First-principles data

Compound  Space group  System  Method  Remark  Result
As1 Na1 Rb2  P6$_{3}$/mmc  -  MACE-MPA-0 (machine-learned potential)  -  formation energy -0.33 eV/atom
Al1 C2 Mn4 Sn1  P$\bar{6}$m2  neutral Al monovacancy, 32-site supercell, all Δμ = 0 relative to the elemental phases  BLYP  not the ground state; doubtful: it includes the strain energy of another functional's geometry  formation energy 1.73 eV
Fe3 Sn7  Im$\bar{3}$m  neutral B interstitial defect, 40-atom simulation cell, Fe-rich chemical potentials  r2SCAN+rVV10  -  formation energy 1.40 eV
Ba5Co5O14  P-3m1  La substituting for Ba (6-fold site), 1 in 5  HSE06  -  calculated gap between filled and empty levels 0.000 eV; net spin moment of the cell 10 μB; largest spin moment on one atom 3.023 μB
Ag1 Bi1 F2 S1(100)  Cmcm  film thickness 3.8 Å  PBEsol  -  calculated smallest direct gap 2.996 eV
In5AlP4Sb2  Cm  -  PET-MAD-S 1.6 (machine-learned potential)  -  volume 27.7 Å³/atom
La1 Mg1 Pd2  R$\bar{3}$m  neutral La monovacancy, 64-site supercell, all Δμ = 0 relative to the elemental phases  r2SCAN+SOC  doubtful: it includes the strain energy of another functional's geometry  formation energy 3.90 eV
A15 Mo3Ge  Pm-3n  Rh substituting for Mo, 1 in 24  WC  -  density of states within about 0.4 eV of the Fermi level 0.570 states/eV per atom
Fe1 Ni6 Zn1  P4/mmm  -  PBEsol+DMFT  -  largest lasting moment of a d shell in the paramagnet 2.389 μB; largest instantaneous moment of a d shell 2.664 μB
Au1 Zn5(001)  P2$_{1}$/m  film thickness 11.3 Å  MACE-MPA-0 (machine-learned potential)  doubtful  surface energy 0.80 J/m2
As4 Ca2 Mn1 Pd3  P$\bar{4}$m2  -  r2SCAN+rVV10  -  density of states within about 0.4 eV of the Fermi level 0.350 states/eV per atom; spin polarisation near the Fermi level 2.00 %; largest spin moment on one atom 4.052 μB
Ni2 Se3 Sn1  P$\bar{3}$m1  -  r2SCAN  -  volume 19.1 Å³/atom